First-principles data

β-WP2, germanium substitutional on phosphorus (GeP) (4-fold site), 1 in every 24 substituted by PBEsol -> unit-cell parameter a 3.152 Å, b lattice parameter 11.17 Å, c-axis lattice parameter 4.966 Å, mean distance between the dopant and the closest atom 2.270 Å, change in average atomic volume 0.632 %
B2 WMo (Pm-3m), (110) surface, 17.8 Å film by rev-vdW-DF2 -> density of electronic states g(E) within roughly 0.2 eV on either side of the Fermi level 0.665 states/eV per atom
ZnSnO3 (C2/m) by PBEsol -> unit-cell parameter a 11.12 Å, b lattice parameter 3.218 Å, c-axis lattice parameter 8.183 Å
chalcopyrite CuGaSe2, (110) surface, 7.8 Å slab by PBE+D3(BJ) -> electron affinity χ 3.88 eV [expt.: CuGaSe2 (I-42d): electron affinity = 4 eV]
Ti4HfCN4 (#160) by PBE -> density of electronic states g(E) within roughly 0.4 eV on either side of the Fermi level 0.380 states/eV per atom
InGaScAlO6 (R3) by PBE -> electron band mass 0.32 m_e
SrMg2FeH8 (#164), (10-10) surface, 7.8 Å slab by PBE (remark: doubtful) -> VBM depth below vacuum 3.99 eV
SrTe, (001) slab, approximately 13 Å thick, with Ba on the outermost Sr sites by r²SCAN -> electron affinity χ 2.23 eV
β-Si3N4, neutral silicon vacancy (VSi), periodic cell with 28 atoms by HSE06+D3(BJ) -> calculated widest band gap in the vicinity of the Fermi level 4.148 eV, calculated energy of the lowest unoccupied state relative to the highest occupied state 0.000 eV, net spin magnetic moment per cell 2.001 μ_B, highest spin moment of any atom 0.777 μ_B [expt.: undoped Si3N4 (amorphous): band gap = 5.0 eV (approximate value)]
FeB-type TiSi, (001) surface, 12.4 Å slab by PBEsol -> E_vac − EF 4.12 eV
WMo3Te6S2 (#6) by rev-vdW-DF2 -> volume per atom 23.8 Å³ per atom
vacancy-ordered double perovskite Rb2PdCl6 (Fm-3m), (111) surface, 22.8 Å film by LDA -> VBM depth below vacuum 6.85 eV
InNbSi2 (#160) by LDA (remark: doubtful: it includes the strain energy of another functional's geometry) -> formation energy 0.08 eV atom⁻¹
Ni6CuAgAl8 (#65) by PBEsol -> density of electronic states g(E) within roughly 0.4 eV on either side of the Fermi level 0.317 states/eV per atom, Ni3AgAl4–Ni3CuAl4 mixing energy (Cmmm endmembers as reference) 6.702 meV atom⁻¹
ordered Cd0.5Zn0.5Se (#8) by PBEsol -> minimum atomic pair distance r_min 2.428 Å
VTiCN (#160), tin substitutional on titanium (Sn_Ti), Sn doping level: 25% by PBEsol -> density of electronic states g(E) within roughly 0.4 eV on either side of the Fermi level 0.480 states/eV per atom